{"formula": "cadmium telluride (CdTe)", "case": "phosphorus dopant on a cadmium site", "xc": "r²SCAN+rVV10", "shortest P–Te separation, defect charge 0 [Å]": 2.64, "off-center distance of the P dopant, charge state 0 [Å]": 0.71}